Compound, Symmetry, Theory, Hole mass (harmonic mean over directions) [m_e]
monoclinic AlGa2N3, Cc, TASK, 0.517